Relaxed structures from a DFT study of Ni on Ga's site at the As core of the Lomer edge dislocation in GaAs (F-43m)

They can include metastable forms and reference structures, such as a clean host or a free molecule. Learned potentials proposed many of the starting structures, and made any amorphous part.

The defect in the dipole's cell (As280Ga279Ni, net moment 2.5 μB), relaxed in r2SCAN:
560
Lattice="19.9079 -20.1493 -2.0116 19.9108 20.1493 1.9971 0 0 16.0337" pbc="T T T"
Ga 19.954 -18 -0.009
As 22.048 -16.562 -0.01
As 18.077 -16.508 -0.009
Ga 24.441 -12.279 -0.011
Ga 20.448 -12.248 -0.01
Ga 16.55 -12.143 -0.008
Ga 12.633 -11.982 -0.006
As 26.516 -10.878 -0.009
As 18.535 -10.754 -0.009
As 22.459 -10.81 -0.01
As 10.616 -10.675 -0.005
As 14.64 -10.679 -0.008
Ga 8.626 -6.675 -0.002
Ga 12.6 -6.676 -0.007
Ga 16.504 -6.564 -0.008
Ga 20.377 -6.475 -0.009
Ga 24.393 -6.461 -0.009
Ga 28.517 -6.336 0.001
Ga 32.537 -6.337 0
As 10.615 -5.365 -0.004
As 6.722 -5.226 -0.002
As 14.507 -5.225 -0.006
As 18.36 -5.037 -0.008
As 22.322 -5.026 -0.008
As 26.363 -4.969 0
As 34.689 -4.971 -0.002
Ga 9.393 -1.24 -0.005
Ga 11.827 -1.242 -0.003
Ga 5.551 -0.822 -0.002
Ga 15.674 -0.821 -0.006
Ga 1.541 -0.741 -0.001
Ga 19.689 -0.74 -0.007
Ga 23.725 -0.695 -0.006
Ga 27.808 -0.656 0.025
Ga 33.245 -0.657 0.024
Ga 37.327 -0.695 -0.012
As 30.527 -4.793 0.121
As 19.559 -19.4 1.996
Ga 18.296 -15.095 1.995
Ga 22.264 -15.138 1.994
As 20.333 -13.671 1.994
As 24.352 -13.735 1.993
As 16.477 -13.52 1.996
Ga 18.538 -9.36 1.995
Ga 22.466 -9.363 1.994
Ga 26.514 -9.381 1.993
Ga 30.526 -9.383 1.993
Ga 10.615 -9.333 1.999
Ga 14.632 -9.334 1.996
As 8.606 -8.017 2.002
As 12.626 -8.017 1.997
As 16.582 -7.933 1.996
As 20.476 -7.899 1.995
As 24.47 -7.925 1.994
As 28.515 -7.862 1.993
Ga 10.609 -4.033 2
Ga 6.838 -3.864 2.003
Ga 14.385 -3.864 1.997
Ga 18.158 -3.625 1.996
Ga 22.123 -3.593 1.995
Ga 26.213 -3.489 1.994
Ga 34.84 -3.491 1.992
Ni 30.526 -3.235 1.993
As 8.787 -2.516 1.999
As 12.437 -2.517 2.003
As 5.118 -2.213 2.002
As 16.108 -2.212 1.999
As 20.041 -2.145 1.997
As 24.038 -2.113 1.996
As 28.235 -2.074 1.993
As 32.817 -2.077 1.992
As 37.012 -2.114 1.99
Ga 8.186 1.911 2
Ga 13.038 1.91 2.001
Ga 4.058 2.101 2.002
Ga 17.171 2.099 1.999
Ga 21.186 2.147 1.997
Ga 25.124 2.202 1.996
Ga 35.93 2.204 1.989
Ga 28.796 2.666 1.993
Ga 32.26 2.666 1.992
As 10.614 3.109 2.001
As 6.244 3.469 2
As 14.985 3.465 2.002
As 19.091 3.584 2
As 23.065 3.639 1.998
As 26.773 3.925 1.995
As 34.281 3.926 1.991
As 30.528 4.268 1.993
Ga 8.605 7.727 2.001
Ga 12.628 7.727 2.001
Ga 16.7 7.868 2.001
Ga 20.694 7.898 1.999
Ga 24.593 8.004 1.997
Ga 28.511 8.166 1.994
As 10.617 9.251 2.002
As 14.626 9.27 2.002
As 18.683 9.335 2.001
As 22.607 9.393 1.998
As 26.504 9.469 1.996
Ga 24.636 13.583 1.997
Ga 16.751 13.687 2
Ga 20.765 13.672 1.998
As 18.82 15.122 1.999
As 22.781 15.11 1.997
As 30.527 -4.793 3.865
Ga 19.953 -18.001 4
As 22.047 -16.562 3.998
As 18.075 -16.51 3.999
Ga 24.441 -12.279 3.997
Ga 20.447 -12.248 3.999
Ga 16.55 -12.144 4
Ga 12.633 -11.982 4.001
As 26.516 -10.878 3.996
As 18.535 -10.754 4
As 22.459 -10.811 3.997
As 10.617 -10.675 4.004
As 14.639 -10.68 4
Ga 8.626 -6.675 4.007
Ga 12.6 -6.676 4.001
Ga 16.504 -6.564 4.001
Ga 20.377 -6.475 4
Ga 24.393 -6.46 3.997
Ga 28.516 -6.336 3.985
Ga 32.537 -6.337 3.986
As 10.615 -5.365 4.005
As 6.722 -5.226 4.007
As 14.507 -5.225 4.003
As 18.36 -5.037 4
As 22.322 -5.026 3.998
As 26.363 -4.969 3.987
As 34.689 -4.971 3.986
Ga 9.394 -1.24 4.004
Ga 11.828 -1.242 4.006
Ga 5.551 -0.822 4.006
Ga 15.674 -0.821 4.003
Ga 1.542 -0.74 4.007
Ga 19.689 -0.74 4.002
Ga 23.725 -0.695 3.998
Ga 27.809 -0.656 3.962
Ga 33.245 -0.657 3.96
Ga 37.327 -0.695 3.992
As 7.748 0.528 4.004
As 13.479 0.526 4.006
As 3.678 0.697 4.006
As 17.551 0.696 4.004
As 21.58 0.749 4.002
As 25.62 0.818 3.998
As 35.433 0.82 3.991
As 29.28 1.319 3.992
As 31.775 1.319 3.991
Ga 10.616 4.639 4.005
Ga 6.408 4.914 4.005
Ga 14.821 4.911 4.005
Ga 18.876 5.008 4.004
Ga 22.846 5.052 4.002
Ga 26.681 5.298 3.997
Ga 34.374 5.3 3.993
Ga 30.528 5.568 3.994
As 8.584 6.218 4.005
As 12.648 6.217 4.005
As 16.788 6.411 4.006
As 20.809 6.475 4.004
As 24.666 6.627 4.001
As 28.518 6.832 3.998
As 32.536 6.833 3.995
Ga 14.629 10.767 4.004
Ga 18.677 10.783 4.004
Ga 22.603 10.787 4.002
Ga 26.51 10.814 4.001
As 16.673 12.222 4.004
As 20.665 12.247 4.002
As 24.559 12.214 4.001
As 12.629 12.287 4.005
Ga 22.981 16.523 4.001
Ga 19.019 16.556 4.002
As 21.1 18.004 4
Ga 30.528 -3.401 5.938
As 19.553 -19.402 6.004
Ga 18.295 -15.096 6.003
Ga 22.263 -15.139 6.003
As 20.331 -13.671 6.003
As 24.351 -13.735 6.001
As 16.477 -13.52 6.004
Ga 18.538 -9.361 6.004
Ga 22.464 -9.365 6.002
Ga 26.513 -9.382 5.997
Ga 30.526 -9.388 5.999
Ga 10.615 -9.334 6.008
Ga 14.632 -9.335 6.005
As 8.606 -8.018 6.011
As 12.626 -8.018 6.006
As 16.582 -7.934 6.005
As 20.476 -7.9 6.004
As 24.469 -7.925 6
As 28.517 -7.861 5.987
Ga 10.609 -4.033 6.008
Ga 6.837 -3.864 6.011
Ga 14.387 -3.863 6.006
Ga 18.164 -3.625 6.004
Ga 22.136 -3.594 6.002
Ga 26.231 -3.521 5.992
Ga 34.823 -3.523 5.99
As 8.786 -2.516 6.007
As 12.437 -2.517 6.012
As 5.115 -2.214 6.01
As 16.112 -2.213 6.007
As 20.05 -2.146 6.005
As 24.061 -2.116 6.001
As 36.99 -2.116 5.996
As 28.227 -2.027 5.99
As 32.826 -2.028 5.988
Ga 8.185 1.911 6.009
Ga 13.039 1.91 6.01
Ga 4.057 2.1 6.011
Ga 17.172 2.099 6.008
Ga 21.187 2.147 6.006
Ga 25.128 2.2 6.001
Ga 35.926 2.202 5.994
Ga 28.795 2.666 5.99
Ga 32.261 2.666 5.989
As 10.615 3.108 6.009
As 6.244 3.468 6.008
As 14.986 3.464 6.011
As 19.092 3.584 6.009
As 23.067 3.637 6.007
As 26.773 3.926 6.001
As 34.281 3.928 5.997
As 30.528 4.266 5.996
Ga 8.605 7.727 6.009
Ga 12.629 7.727 6.009
Ga 16.7 7.868 6.009
Ga 20.695 7.898 6.008
Ga 24.593 8.004 6.005
Ga 28.511 8.166 6.002
As 10.617 9.251 6.007
As 14.626 9.27 6.007
As 18.683 9.335 6.008
As 22.607 9.392 6.006
As 26.504 9.469 6.005
Ga 24.636 13.583 6.006
Ga 16.751 13.687 6.007
Ga 20.765 13.672 6.007
As 18.82 15.122 6.005
As 22.781 15.11 6.005
Ga 19.95 -18.003 8.008
As 22.045 -16.563 8.006
As 18.073 -16.511 8.007
Ga 24.44 -12.279 8.005
Ga 20.446 -12.249 8.007
Ga 16.549 -12.145 8.009
Ga 12.632 -11.985 8.011
As 26.516 -10.877 8.003
As 18.534 -10.755 8.008
As 22.458 -10.811 8.006
As 10.616 -10.676 8.012
As 14.638 -10.681 8.009
Ga 8.626 -6.675 8.015
Ga 12.6 -6.675 8.01
Ga 16.505 -6.564 8.009
Ga 20.377 -6.476 8.007
Ga 24.388 -6.466 8.005
Ga 28.477 -6.379 8
Ga 32.576 -6.38 7.999
As 10.615 -5.365 8.013
As 6.721 -5.226 8.015
As 14.508 -5.225 8.011
As 18.361 -5.037 8.009
As 22.324 -5.026 8.007
As 26.362 -4.973 8.003
As 34.69 -4.975 8.001
As 30.526 -4.854 7.99
Ga 9.393 -1.24 8.012
Ga 11.828 -1.242 8.014
Ga 5.548 -0.822 8.015
Ga 15.677 -0.821 8.011
Ga 1.536 -0.742 8.015
Ga 19.694 -0.742 8.01
Ga 23.733 -0.701 8.006
Ga 37.319 -0.701 8
Ga 27.827 -0.634 7.996
Ga 33.228 -0.634 7.994
As 7.746 0.527 8.012
As 13.48 0.525 8.015
As 3.675 0.696 8.014
As 17.554 0.695 8.012
As 21.587 0.747 8.01
As 25.627 0.816 8.007
As 35.427 0.818 8
As 29.284 1.338 8.003
As 31.772 1.339 8.002
Ga 10.616 4.639 8.013
Ga 6.408 4.913 8.013
Ga 14.822 4.911 8.014
Ga 18.877 5.008 8.013
Ga 22.848 5.051 8.011
Ga 26.681 5.298 8.005
Ga 34.374 5.3 8.001
Ga 30.528 5.566 8.001
As 8.584 6.217 8.012
As 12.648 6.216 8.013
As 16.789 6.411 8.014
As 20.81 6.474 8.012
As 24.667 6.627 8.009
As 28.519 6.831 8.005
As 32.535 6.832 8.002
Ga 14.631 10.766 8.009
Ga 18.678 10.782 8.012
Ga 22.604 10.786 8.011
Ga 26.51 10.814 8.009
As 16.674 12.222 8.01
As 20.666 12.247 8.011
As 24.56 12.214 8.01
As 12.627 12.287 7.999
Ga 22.975 16.523 8.009
Ga 19.006 16.554 8.008
As 21.091 18.003 8.008
As 19.553 -19.402 10.013
Ga 18.295 -15.097 10.012
Ga 22.264 -15.139 10.01
As 20.331 -13.672 10.011
As 24.351 -13.734 10.009
As 16.476 -13.52 10.013
Ga 18.538 -9.361 10.012
Ga 22.463 -9.365 10.01
Ga 26.508 -9.39 10.01
Ga 30.526 -9.398 10.01
Ga 10.615 -9.334 10.016
Ga 14.632 -9.335 10.013
As 8.606 -8.018 10.019
As 12.626 -8.018 10.014
As 16.582 -7.933 10.013
As 20.476 -7.899 10.012
As 24.469 -7.926 10.011
As 28.514 -7.871 10.01
Ga 10.609 -4.033 10.017
Ga 6.836 -3.864 10.02
Ga 14.387 -3.863 10.014
Ga 18.165 -3.625 10.013
Ga 22.138 -3.596 10.012
Ga 26.229 -3.525 10.011
Ga 34.824 -3.525 10.009
Ga 30.528 -3.37 10.01
As 8.786 -2.516 10.015
As 12.438 -2.517 10.02
As 5.114 -2.214 10.019
As 16.113 -2.213 10.015
As 20.052 -2.146 10.014
As 24.063 -2.116 10.012
As 36.988 -2.117 10.007
As 28.227 -2.025 10.011
As 32.826 -2.025 10.009
Ga 8.184 1.91 10.017
Ga 13.04 1.909 10.018
Ga 4.055 2.1 10.019
Ga 17.173 2.098 10.016
Ga 21.19 2.145 10.014
Ga 25.131 2.199 10.013
Ga 35.923 2.201 10.006
Ga 28.795 2.672 10.01
Ga 32.261 2.673 10.009
As 10.614 3.108 10.017
As 6.242 3.468 10.016
As 14.986 3.464 10.019
As 19.094 3.583 10.017
As 23.069 3.636 10.015
As 26.772 3.928 10.011
As 34.282 3.93 10.008
As 30.528 4.272 10.009
Ga 8.604 7.725 10.016
Ga 12.63 7.725 10.017
Ga 16.701 7.867 10.017
Ga 20.695 7.897 10.016
Ga 24.594 8.003 10.014
Ga 28.512 8.164 10.011
As 10.617 9.249 10.015
As 14.626 9.27 10.014
As 18.684 9.334 10.017
As 22.608 9.392 10.015
As 26.505 9.467 10.013
Ga 24.635 13.583 10.014
Ga 16.756 13.681 10.015
Ga 20.765 13.672 10.015
As 18.819 15.122 10.013
As 22.78 15.11 10.013
Ga 19.953 -18.001 12.016
As 22.047 -16.562 12.014
As 18.075 -16.51 12.016
Ga 24.44 -12.279 12.015
Ga 20.447 -12.249 12.015
Ga 16.55 -12.144 12.017
Ga 12.633 -11.983 12.02
As 26.516 -10.877 12.017
As 18.535 -10.754 12.016
As 22.458 -10.811 12.015
As 10.616 -10.675 12.021
As 14.639 -10.68 12.017
Ga 8.626 -6.676 12.023
Ga 12.6 -6.676 12.018
Ga 16.505 -6.564 12.017
Ga 20.377 -6.476 12.016
Ga 24.388 -6.467 12.016
Ga 28.477 -6.379 12.02
Ga 32.576 -6.38 12.02
As 10.615 -5.365 12.021
As 6.721 -5.226 12.023
As 14.508 -5.225 12.019
As 18.361 -5.037 12.017
As 22.324 -5.026 12.017
As 26.362 -4.973 12.018
As 34.69 -4.975 12.017
As 30.526 -4.854 12.029
Ga 9.393 -1.24 12.021
Ga 11.828 -1.242 12.022
Ga 5.548 -0.822 12.023
Ga 15.677 -0.822 12.019
Ga 1.536 -0.742 12.024
Ga 19.694 -0.742 12.019
Ga 23.733 -0.701 12.019
Ga 37.319 -0.701 12.013
Ga 27.827 -0.634 12.026
Ga 33.228 -0.634 12.023
As 7.746 0.527 12.02
As 13.48 0.525 12.023
As 3.675 0.696 12.023
As 17.554 0.695 12.02
As 21.587 0.747 12.019
As 25.627 0.816 12.019
As 35.427 0.818 12.012
As 29.284 1.338 12.017
As 31.772 1.339 12.016
Ga 10.616 4.639 12.021
Ga 6.407 4.913 12.021
Ga 14.822 4.911 12.022
Ga 18.876 5.008 12.021
Ga 22.848 5.05 12.019
Ga 26.681 5.298 12.018
Ga 34.374 5.299 12.014
Ga 30.528 5.565 12.018
As 8.583 6.218 12.021
As 12.648 6.217 12.021
As 16.788 6.411 12.022
As 20.81 6.474 12.02
As 24.667 6.627 12.018
As 28.519 6.831 12.016
As 32.535 6.832 12.013
Ga 14.635 10.758 12.021
Ga 18.679 10.781 12.021
Ga 22.604 10.786 12.019
Ga 26.51 10.814 12.017
As 16.674 12.221 12.02
As 20.665 12.247 12.019
As 24.56 12.214 12.018
As 12.629 12.277 12.021
Ga 22.974 16.523 12.018
Ga 19.005 16.553 12.019
As 21.089 18.002 12.017
As 19.56 -19.399 14.02
Ga 18.296 -15.095 14.02
Ga 22.264 -15.139 14.019
As 20.332 -13.671 14.019
As 24.351 -13.735 14.018
As 16.477 -13.52 14.022
Ga 18.538 -9.361 14.02
Ga 22.465 -9.365 14.019
Ga 26.513 -9.382 14.023
Ga 30.526 -9.388 14.02
Ga 10.615 -9.333 14.025
Ga 14.632 -9.334 14.021
As 8.606 -8.018 14.027
As 12.626 -8.017 14.022
As 16.582 -7.933 14.021
As 20.476 -7.9 14.02
As 24.469 -7.925 14.021
As 28.517 -7.861 14.033
Ga 10.609 -4.033 14.025
Ga 6.836 -3.864 14.028
Ga 14.387 -3.863 14.022
Ga 18.164 -3.625 14.022
Ga 22.136 -3.594 14.023
Ga 26.231 -3.522 14.029
Ga 34.823 -3.523 14.027
As 8.786 -2.516 14.024
As 12.437 -2.517 14.028
As 5.115 -2.214 14.027
As 16.112 -2.213 14.024
As 20.05 -2.146 14.023
As 24.061 -2.115 14.024
As 36.99 -2.116 14.018
As 28.227 -2.028 14.031
As 32.826 -2.028 14.029
Ga 8.185 1.911 14.025
Ga 13.039 1.909 14.026
Ga 4.057 2.1 14.027
Ga 17.172 2.099 14.024
Ga 21.187 2.147 14.022
Ga 25.128 2.2 14.025
Ga 35.926 2.202 14.018
Ga 28.794 2.666 14.03
Ga 32.261 2.666 14.029
As 10.615 3.108 14.025
As 6.243 3.469 14.025
As 14.985 3.464 14.027
As 19.092 3.584 14.025
As 23.067 3.637 14.023
As 26.773 3.926 14.022
As 34.281 3.927 14.018
As 30.528 4.266 14.023
Ga 8.604 7.725 14.026
Ga 12.63 7.725 14.026
Ga 16.7 7.867 14.027
Ga 20.695 7.897 14.024
Ga 24.593 8.004 14.022
Ga 28.511 8.166 14.02
As 10.617 9.249 14.028
As 14.626 9.27 14.028
As 18.683 9.334 14.026
As 22.607 9.392 14.023
As 26.504 9.468 14.021
Ga 24.635 13.583 14.022
Ga 16.756 13.681 14.026
Ga 20.765 13.672 14.024
As 18.819 15.122 14.024
As 22.78 15.11 14.022
Ga 30.528 -3.401 14.081
As 7.748 0.528 16.029
As 13.478 0.526 16.032
As 3.678 0.697 16.031
As 17.551 0.696 16.029
As 21.58 0.749 16.026
As 25.62 0.818 16.028
As 35.433 0.819 16.021
As 29.28 1.319 16.028
As 31.775 1.319 16.027
Ga 10.616 4.639 16.03
Ga 6.408 4.913 16.03
Ga 14.822 4.911 16.031
Ga 18.876 5.008 16.029
Ga 22.846 5.052 16.027
Ga 26.681 5.298 16.026
Ga 34.374 5.3 16.022
Ga 30.528 5.568 16.024
As 8.584 6.217 16.03
As 12.648 6.217 16.031
As 16.788 6.411 16.031
As 20.809 6.475 16.029
As 24.666 6.627 16.026
As 28.518 6.832 16.024
As 32.536 6.833 16.021
Ga 14.631 10.766 16.034
Ga 18.678 10.782 16.03
Ga 22.604 10.786 16.027
Ga 26.51 10.814 16.026
As 16.674 12.222 16.031
As 20.665 12.247 16.028
As 24.559 12.214 16.026
As 12.626 12.287 16.044
Ga 22.975 16.523 16.027
Ga 19.006 16.554 16.029
As 21.091 18.003 16.026
